Simulation summary

* LaAgZnAs2 in P2/m, no. 10: r2SCAN+rVV10 magnetic moment per atom 0.0 μB per atom
* L10 PdCd: r2SCAN+rVV10 magnetic moment per atom 0.0 μB per atom
* NiSnF6 in R-3, no. 148: r2SCAN+U magnetic moment per atom 0.0 μB per atom
* Ag2ZnSiTe3S in Cm, no. 8: HSE06 hybrid DFT magnetic moment per atom 0.0 μB per atom
* La2Ru2Si2C in C2/m, no. 12: DFT (PBEsol) magnetic moment per atom 0.0 μB per atom
* Zn2SnS4 in I-4, no. 82: r2SCAN meta-GGA magnetic moment per atom 0.0 μB per atom
* Mg2ZnS3 in Cmc2_1, no. 36: r2SCAN+rVV10 magnetic moment per atom 0.0 μB per atom
* La2Zn6Ge3 in P-62m, no. 189: r2SCAN meta-GGA magnetic moment per atom 0.0 μB per atom
* Sc4AgZn3 in R-3m, no. 166: r2SCAN meta-GGA magnetic moment per atom 0.0 μB per atom
* Fe5Ga2Si in C2/m: r2SCAN meta-GGA magnetic moment per atom 1.6 μB per atom
* SrCu4Si3 in P4/mmm, no. 123: r2SCAN meta-GGA magnetic moment per atom 0.0 μB per atom
* Ca2NiAl4Ge2 in I4/mmm, no. 139: r2SCAN meta-GGA magnetic moment per atom 0.0 μB per atom